DFT results

Formula, Space group, Method, Energy of mixing from FeSi4P4 and FeSi4As4 in the P1 structure [meV/atom]
FeSi₄As₃P, P1, DFT-r2SCAN, 14.18
Fe2Si8As3P5, P1, DFT-HSE06, 9.765